First-principles data

diamond cubic elemental silicon (Fd-3m, no. 227), Au(Si)–Fe(i), in its lowest form at each charge | HSE06 (remark: the spin is unsure) | (+1/0) charge transition level above the VBM at -1.5% hydrostatic volume change: 0.413 eV | (+1/0) charge transition level above the VBM at +1.5% hydrostatic volume change: 0.417 eV | ε(+1/0) − E_VBM at -2% (001) biaxial strain, lowest-energy orientation: 0.341 eV | ε(+1/0) − E_VBM at +2% (001) biaxial strain, lowest-energy orientation: 0.141 eV | (+1/0) charge transition level above the VBM at -1% strain under uniaxial stress along [110], most favorable defect orientation: 0.338 eV | (+1/0) charge transition level above the VBM at +1% strain under uniaxial stress along [110], most favorable defect orientation: 0.372 eV